Calculations on K5BiO5 [#12] with PBEsol yield an E_form of -1.28 eV per atom.